{"formula": "MoMg3P4", "sg": "Pmn2_1, orthorhombic", "case": "uniaxial strain ∥ [100]: +0.5%", "xc": "PBEsol", "remark": "without LO-TO splitting", "highest zone-center phonon [cm⁻¹]": 423}
{"formula": "Y2AsTe", "sg": "R-3m, rhombohedral", "xc": "PBEsol", "remark": "without LO-TO splitting", "highest zone-center phonon [cm⁻¹]": 214}
{"formula": "Sc2GeSnO6", "sg": "R3, rhombohedral", "xc": "SevenNet-0 (machine-learned potential)", "remark": "without LO-TO splitting", "highest zone-center phonon [cm⁻¹]": 602}
{"formula": "BiInRb2I6", "sg": "R-3, rhombohedral", "case": "(11-20) plane strained biaxially by -3.6%", "xc": "r²SCAN", "remark": "without LO-TO splitting", "highest zone-center phonon [cm⁻¹]": 116}
{"formula": "TiHfN2O", "sg": "I4mm, tetragonal", "xc": "PBEsol", "remark": "without LO-TO splitting", "highest zone-center phonon [cm⁻¹]": 809}
{"formula": "KRb2P", "sg": "Fm-3m", "xc": "PET-OMat-S+D3(BJ) (machine-learned potential)", "remark": "without LO-TO splitting", "highest zone-center phonon [cm⁻¹]": 132}
{"formula": "AuNb2B2", "sg": "Cmmm, orthorhombic", "xc": "PBEsol", "remark": "without LO-TO splitting", "highest zone-center phonon [cm⁻¹]": 905}
{"formula": "GeSiCSn", "sg": "Cc, monoclinic", "case": "pressurized to 10 GPa", "xc": "PBEsol", "remark": "without LO-TO splitting", "highest zone-center phonon [cm⁻¹]": 834}